Computed values

arsenic-doped ZnTe with a dopant concentration of 10^20.2 cm⁻³, annealed at 500 °C after growth at 1000 °C, an anion share of 0.23 and a hydrogen partial pressure of 10^−1 bar by HSE (33% exact exchange) defect and phase energies in mass action => log10 of the solubility per cm³ 19.80, supersaturation 0.168 eV
ErZn₂Si₂ in I4/mmm, #139 by r²SCAN => density 6.90 g/cm³, energy above competing phases 103 meV/atom, states at Fermi level 0.33 per eV per atom